{"compound": "amorphous HfO2 with 6.7 OH per nm²", "system": "reaction MoCl5 → MoCl4* + Cl* at a full inhibitor layer of trimethoxy(propyl)silane (bound by Si(nPr)(OMe)3 + H* → SiC5H13O2* + CH4O; 2.5 per nm²), 1.19 nm² cell", "method": "HSE06-D3(BJ)//r2SCAN+rVV10", "remark": "not checked against measurements; from a constrained structure, not a true saddle; its electronic state is in doubt; one patch of a glass that a learned potential made", "reaction barrier from the adsorbed state [eV]": 1.00}